Calculated properties

At the SevenNet-0 (machine-learned potential) level, zinc tin trioxide in Amm2 shows a shear modulus (Hill average) of 23.55 GPa, a Young's modulus (Hill average) of 64.26 GPa, a Poisson's ratio (Hill average) of 0.364, a longitudinal speed of sound in a polycrystal of 4.980 km/s, a transverse speed of sound in a polycrystal of 2.300 km/s and an elastic Debye temperature of 298.2 K.
At the MACE-MPA-0 (machine-learned potential) level, Mn₃FePt₂ in P4/mmm shows a shear modulus (Hill average) of 69.39 GPa, a Young's modulus (Hill average) of 183.3 GPa, an elastic constant C11 of 220.6 GPa, an elastic constant C12 of 118.6 GPa, an elastic constant C13 of 162.6 GPa and an elastic constant C33 of 220.5 GPa.